DFT results

1. W5Mo (space group P-3m1), (10-14) surface: r²SCAN+rVV10 surface formation energy 4.0 J m⁻²
2. IrRe (space group Pmma): r2SCAN bulk elastic modulus 402 GPa